Q: What does r2SCAN+rVV10 give for Pb$_4$Sb$_2$S$_5$Te$_2$ (#166) (-2.4% strain along the [1-100] axis, no transverse cell relaxation) (remark: doubtful)?
A: The electron effective mass is 0.12 m_e.

Q: What does PW91 give for rubidium platinum carbide (Rb$_2$PtC$_2$) (#164)?
A: The electron effective mass is 0.30 m_e.

Task: estimate the DFT-PBEsol result for ordered Hf$_{0.25}$Zr$_{0.5}$Ti$_{0.25}$O$_2$ (#21) (-1% uniaxial deformation along [100]).
Answer: electron effective mass 0.84 m_e

Q: What does DFT-PBE give for ordered CsCl$_{0.5}$Br$_{0.5}$ (#99) (under biaxial strain of -1% in the (001) plane)?
A: The electron effective mass is 0.34 m_e.

Q: What does DFT-PBEsol give for MgZn7S6Se2 (P3m1) (-1.5% biaxial strain in the (0001) plane)?
A: The electron effective mass is 0.16 m_e.

Q: What does DFT-PBEsol give for a sheet of Bi5SbSeTe8 (+1% biaxial strain in its plane)?
A: The electron effective mass is 0.09 m_e.

Task: estimate the PBEsol+D3(BJ) result for calcium iodide (CaI$_2$) (#58).
Answer: electron effective mass 0.61 m_e

Q: What does PBEsol+D3 give for TlAlPAs (#25) (remark: doubtful: the gap is so narrow that the bands may be inverted)?
A: The electron effective mass is 0.04 m_e.

Task: estimate the revPBE result for hafnium tin platinum sulfide (Hf$_2$SnPtS$_8$) (#10) (-0.8% uniaxial deformation along [100]).
Answer: electron effective mass 0.49 m_e

Task: estimate the DFT-PBEsol result for CdSiO3 (Imm2) (on the lattice of ZnSiO3).
Answer: electron effective mass 0.36 m_e

Q: What does RPBE give for ordered Si$_{0.5}$Ge$_{2.5}$N$_4$ (#6) (+1.6% (001) biaxial strain, out-of-plane dimension fixed)?
A: The electron effective mass is 0.29 m_e.

Q: What does PBE+D3 give for barium selenide (BaSe$_2$) (#139)?
A: The electron effective mass is 0.76 m_e.

Q: What does DFT (LDA) give for lead sulfide (PbS) (#63) (in the SnS lattice)?
A: The electron effective mass is 0.16 m_e.
In experiments on PbS (Fm-3m), the electron mass is 0.16 m_e (300 K, n-type, 1-17e17 cm-3, apparent Faraday mass assuming spherical energy surfaces, Faraday rotation).

Task: estimate the DFT-PBE result for ordered Mg$_{0.5}$Zn$_{0.5}$O (#166) (+1.2% uniaxial deformation along [0001]).
Answer: electron effective mass 0.26 m_e

Task: estimate the DFT-r2SCAN result for tin lead sulfide (SnPbS$_4$) (#156).
Answer: electron effective mass 0.41 m_e

Task: estimate the DFT-PBE result for lead lanthanum tantalum oxide (Pb$_2$LaTaO$_6$) (#25) (at 1.5 GPa).
Answer: electron effective mass 0.41 m_e

Q: What does DFT-r2SCAN give for lithium bismuth oxide (LiBiO$_3$) (#167)?
A: The electron effective mass is 0.59 m_e.

Q: What does PBE+D3 give for β-NaFeO2-type MgSiN$_2$ (under biaxial strain of +1% in the (010) plane)?
A: The electron effective mass is 0.34 m_e.

Q: What does PBE+D3(BJ) give for InAl$_2$P$_2$As (#156) (applied [1-100]–[11-20] shear of +2.25%)?
A: The electron effective mass is 0.36 m_e.

Task: estimate the DFT-PBEsol result for yttrium scandium aluminum nitride (YScAlN$_3$) (#156) (remark: doubtful: the gap is so narrow that the bands may be inverted).
Answer: electron effective mass 0.27 m_e

Q: What does PBEsol+D3(BJ) give for aluminum selenide (AlSe) (#12)?
A: The electron effective mass is 0.42 m_e.

Q: What does DFT-r2SCAN give for WMoS2Se2 (Pm) (-1% biaxial strain in the (001) plane)?
A: The electron effective mass is 0.54 m_e.

Q: What does DFT-PBE give for monoclinic ZrO$_2$ (#14) (under biaxial strain of +3% in the (001) plane) (remark: doubtful)?
A: The electron effective mass is 1.58 m_e.

Q: What does DFT-PBE give for NaAsF$_4$ (#166) (remark: doubtful)?
A: The electron effective mass is 1.76 m_e.

Task: estimate the DFT-PBEsol result for lead magnesium sulfide (PbMg$_3$S$_4$) (#160).
Answer: electron effective mass 0.75 m_e

Q: What does DFT-r2SCAN give for Mg2In2O5 (C2/m)?
A: The electron effective mass is 0.28 m_e.

Q: What does DFT-PBE give for scandium gallium oxide (ScGa$_3$O$_6$) (#146)?
A: The electron effective mass is 0.31 m_e.

Task: estimate the DFT-PBE result for Pb$_3$Se$_2$Te (#71) (-1.6% uniaxial deformation along [010]) (remark: doubtful).
Answer: electron effective mass 0.14 m_e

Q: What does BLYP give for 15R-ZnS (#160)?
A: The electron effective mass is 0.16 m_e.
Experiment gives ZnS (phase not stated) an electron mass of 0.28 m_e (at Γ).

Q: What does DFT (LDA) give for GeC (R-3m)?
A: The electron effective mass is 0.30 m_e.

Task: estimate the DFT (LDA) result for Li$_2$MgSi$_2$O$_6$ (#148).
Answer: electron effective mass 0.44 m_e

Task: estimate the DFT-PBE result for ordered In$_{0.125}$Ga$_{0.5}$Al$_{0.375}$N (#8) (+3% uniaxial deformation along [001]).
Answer: electron effective mass 0.19 m_e